DFT results

| Compound | System | Method | Remark | Result |
|---|---|---|---|---|
| β-Si3N4(0001) with 6.0 NH2 and 6.0 NH per nm² | band of the Hf-N stretch of N bonded to two C and Hf (one mode per cell) at the reacting site before the step N-Hf(NH2)(NEtMe)2* + NH3 → N-Hf(NH2)2(NEtMe)* + HNEtMe (earlier: Hf(NEtMe)4 binds at N-H and loses NEtMe as HNEtMe, then NH3 replaces the grafted group's NEtMe with NH2, releasing HNEtMe), 1.5 nm² cell | PBEsol | such values missed their lab check in r2SCAN+rVV10; less sure, as it couples to atoms that were held | harmonic normal-mode frequency 502 1/cm |
| CuAu-I ordered In0.5Ga0.5As | S–Be defect pair (S_{As}–Be_{Ga}), In and Ga in alternate (001) planes (the real alloy is mostly random), charge 0, Cs symmetry, local vibrational mode: the 2nd highest of 3 | r²SCAN | - | mode frequency (harmonic) 428 1/cm; vibrational wavenumber in the harmonic approximation using a cell with 64 sites and a single k point 444 1/cm |
| cubic gallium arsenide | Zn–N defect pair (Zn_{Ga}–N_{As}), charge -1, C3v symmetry, local vibrational mode: the 2nd highest of 2 | HSE06 at r2SCAN's lattice | - | vibrational wavenumber in the harmonic approximation using a cell with 64 sites and a single k point 436 1/cm |
| clean Mo(110) | band of the antisymmetric C-H stretch of CH3 bonded to O (2 modes per cell) at the reacting site before the step OMe* + H* → MeOH (earlier: MeOH dissociates at a bond to H), 1.1 nm² cell | r2SCAN+rVV10 | such values missed their lab check in r2SCAN+rVV10 | intensity-weighted ⟨ν̃_harm⟩ 3094 1/cm; band position with Morse anharmonic correction 2963 1/cm; harmonic frequency with H replaced by D 2297 1/cm |